Calculated properties

With r2SCAN meta-GGA, we obtain for NbFe2In (Fm-3m, #225) a V/N of 14 Å^3/atom.

With PET-OMat-S (machine-learned potential), we obtain for MnFe2MgN (P4/mmm, #123) a V/N of 11 Å^3/atom.

Calculations on LaPt4CuAl2 (C2/m, #12) with PET-OMat-S (machine-learned potential) yield a V/N of 18 Å^3/atom.

Calculations on MnFeCo4Ni8 (Cm, #8) with MEAM (force field) yield a V/N of 11 Å^3/atom.

With r2SCAN meta-GGA, we obtain for Mg2Y3Au3Zn (Amm2, #38) a V/N of 22 Å^3/atom.

With DFT (PBEsol), we obtain for FePt3Ga (C2/c, #15) a V/N of 14 Å^3/atom.

With DFT (PBEsol), we obtain for BaCaZn2Sn2 (C2/m, #12) a V/N of 26 Å^3/atom.

Calculations on Co2PdSe4 (C2/m, #12) with PET-OMat-S (machine-learned potential) yield a V/N of 18 Å^3/atom.

With SevenNet-0 (machine-learned potential), we obtain for HfZr2Ag (P4/mmm, #123) (remark: doubtful: it relaxed to a cell whose proportions differ from the given one's by over 8%) a V/N of 22 Å^3/atom.

Calculations on Fe6Mn2Co (R-3, #148) with DFT (PBEsol) yield a V/N of 11 Å^3/atom.

With DFT (PBEsol), we obtain for Ti6MoNi (I4/mmm) a V/N of 15 Å^3/atom.

Calculations on ZrPtPdIn (F-43m, #216) with DFT (PBEsol) yield a V/N of 18 Å^3/atom.

Calculations on Re2S3Se (P-1) with MACE-MPA-0+D3(BJ) (machine-learned potential) yield a V/N of 19 Å^3/atom.

With HSE06 hybrid DFT, we obtain for SrGeN2 (I-42d, #122) a V/N of 14 Å^3/atom.

With HSE06 hybrid DFT, we obtain for Pb2SnSTe2 (I4/mmm, #139) a V/N of 32 Å^3/atom.

With rVV10, we obtain for W2Mo3S2Se8 (Cm, #8) a V/N of 21 Å^3/atom.

Calculations on Zr2InGa (P4/mmm) with DFT (PBEsol) yield a V/N of 20 Å^3/atom.

Calculations on Ga4Al4TeSe3S4 (P3m1, #156) with rev-vdW-DF2 yield a V/N of 24 Å^3/atom.

Calculations on SrUO4 (R-3m) with r²SCAN+D3(BJ)-ATM yield a V/N of 14 Å^3/atom.

Calculations on Cs2CuMnI5Cl (Fmm2, #42) with r2SCAN meta-GGA yield a V/N of 39 Å^3/atom.

Calculations on In4La2PtLi (Pm, #6) with DFT (PBEsol) yield a V/N of 23 Å^3/atom.

Calculations on Hf2PtSe4Te2 (Cm) with HSE06+D3 yield a V/N of 26 Å^3/atom.

With r²SCAN+D3(BJ), we obtain for Pd3NiSe8 (C2/m, #12) a V/N of 19 Å^3/atom.

Calculations on Zr2AuGe2 (P4/mbm, #127) with PET-OMat-S (machine-learned potential) yield a V/N of 19 Å^3/atom.